Computed values

We ran MACE-MPA-0 (machine-learned potential) on orthorhombic GdCoNi4 (space group Cmmm, orthorhombic) and found that its bulk modulus is 149 GPa. When a neutral oxygen-site vacancy in tetragonal CsOs2O6 (space group I41/amd, tetragonal) (supercell size: 36 atoms, reference: pure elements) is calculated with PW91 (remark: doubtful: it includes the strain energy of another functional's geometry), the formation energy is 2.88 eV. Experimentally, bulk ZnS (6H, P63mc) has a band gap of 3.84 eV. We ran HSE06@PBE on the (10-10) surface of 6H-zinc sulfide (space group P63mc, hexagonal) (11.1-Å-thick slab) and found that its theoretical band gap is 1.99 eV. When a neutral oxygen-site vacancy (next to 3 Mg and 3 Zn) in monoclinic ordered Mg0.5Zn0.5O (space group C2/m, monoclinic) (supercell size: 32 atoms, reference: pure elements) is calculated with PBE, the formation energy is 4.78 eV.